Calculated properties

Formula	Symmetry	Case	Functional	Remark	Result
ordered In0.5Ga0.5N	P3m1	+2% uniaxial deformation along [11-20]	GFN1-xTB (tight binding)	-	energy relative to the unstrained cell 1.737 meV/atom; uniaxial stress, positive in tension 2.043 GPa
ordered In0.2Ga0.8P0.4Sb0.6	R3m	ε_biax = -1.5% in the (0001) plane	PET-OMat-S (machine-learned potential)	-	energy relative to the unstrained cell 4.499 meV/atom; mean in-plane stress, positive in tension -1.817 GPa
rhombohedral BaTiO3	R3m	-1% biaxial strain in the (0001) plane	rigid-ion Morse (force field)	doubtful	energy relative to the unstrained cell 3.134 meV/atom; mean in-plane stress, positive in tension -3.974 GPa
ordered W0.25Mo0.75SSe	P3m1	ε_biax = -2.4% in the (0001) plane	PBE+D3(BJ)	-	energy relative to the unstrained cell 18.26 meV/atom; mean in-plane stress, positive in tension -6.691 GPa
ordered Ga0.5Al0.5N	P4/mmm	-1% uniaxial deformation along [001]	GGA-PBE	-	energy relative to the unstrained cell 0.855 meV/atom; uniaxial stress, positive in tension -2.681 GPa
Na3NbO8	I-42m	+2% biaxial strain in the (001) plane	GGA-PBE	-	energy relative to the unstrained cell 3.318 meV/atom; mean in-plane stress, positive in tension 2.107 GPa
HgAs2O6	P-31m	ε_biax = +0.75% in the (0001) plane	GGA-PBE	-	energy relative to the unstrained cell 1.353 meV/atom; mean in-plane stress, positive in tension 2.488 GPa
ordered Cd0.5Zn0.5O	P-4m2	+1.5% uniaxial deformation along [100]	GGA-PBEsol	-	energy relative to the unstrained cell 0.695 meV/atom; uniaxial stress, positive in tension 1.111 GPa
ordered ScGa0.5Al0.5O3	P-6m2	-0.8% uniaxial deformation along [0001]	SevenNet-l3i5 (machine-learned potential)	-	energy relative to the unstrained cell 0.397 meV/atom; uniaxial stress, positive in tension -1.438 GPa
fluorite-type CoSi2	Fm-3m	+1.5% uniaxial strain along [110]	GFN1-xTB (tight binding)	-	energy relative to the unstrained cell 1.316 meV/atom; uniaxial stress, positive in tension 2.094 GPa
tetragonal SiS2	I-42d	ε_biax = +1.6% in the (001) plane	WC	-	energy relative to the unstrained cell 0.450 meV/atom; mean in-plane stress, positive in tension 0.348 GPa
NbHf3O8	I-42m	-0.5% uniaxial deformation along [001]	GGA-PBEsol	-	energy relative to the unstrained cell 0.236 meV/atom; uniaxial stress, positive in tension -1.579 GPa